Calculated properties

Formula, Space group, Theory, Shear modulus [GPa], Elastic modulus [GPa], experimental value
InAlSe₃, P6₁, r2SCAN+rVV10, 18, 46, -
Cu₂GaBS₄, I4̄, DFT-r2SCAN, 50, 129, -
Sc2Ge2O7, Fd-3m, DFT-r2SCAN, 137, 344, -
zinc-blende GaSb, -, r2SCAN+rVV10, 35, 87, "shear modulus 34 GPa (polycrystal, 298 K), Young's modulus 76 GPa (sphalerite)"
Mn₂FeTaO₆, R3, r2SCAN+U, 64, 171, -
Rh₂O₃, R3̄c, DFT-r2SCAN, 112, 293, -
Zn₃BeSe₄, R3m, DFT-r2SCAN, 33, 86, -
(C₄H₃O₂N₂F)(C₂H₃OF₃), P2₁, r2SCAN+rVV10, 7, 18, -
FeNi5P, P4/mmm, DFT-r2SCAN, 97, 253, -
Ti₂ZnB₂, P6̄m2, DFT-r2SCAN, 46, 126, -
LiHo₄Al₃, I4/mmm, DFT-r2SCAN, 40, 99, -
LuMoC₂, R3̄m, DFT-r2SCAN, 177, 426, -